Simulation summary

Formula & System & Functional & Remark & Result \\
\hline
gaseous TiMe3⁻ & triplet, anion of: trimethyltitanium & ωB97X-D3(BJ) & a ground state's spin is unsure & energy of zero-point vibrations 2.686 eV \\
gaseous ZrMeCl & name: chloro(methyl)zirconium & ωB97X-D3(BJ) & a ground state's spin is unsure & energy of zero-point vibrations 0.931 eV; ω$_{min}$ (harmonic) 93 cm^-1; highest vibrational frequency in the harmonic approximation 3124 cm^-1 \\
gaseous Ru(OH)2⁺ & quartet, cation of: dihydroxoruthenium & ωB97X-D3(BJ) & a ground state's spin is unsure & energy of zero-point vibrations 0.706 eV; ω$_{min}$ (harmonic) 142 cm^-1; highest vibrational frequency in the harmonic approximation 3772 cm^-1 \\
gaseous La(SH)⁺ & doublet, cation of: (sulfanyl)lanthanum & ωB97X-D3(BJ) & - & energy of zero-point vibrations 0.212 eV \\